formula; symmetry; case; functional; relaxation volume of one Na interstitial [Å3]; M_tot(host cell + one Na atom) − M_tot(host cell) [μB]
MgCdTe2; P-4m2; Na_i; r2SCAN+rVV10; 22.7; 0.00
orthorhombic indium molybdate; -; Na_i; DFT (r2SCAN); -41.7; 1
gadolinium indate; P6_3cm; Na_i; DFT (r2SCAN); 11.8; 0.03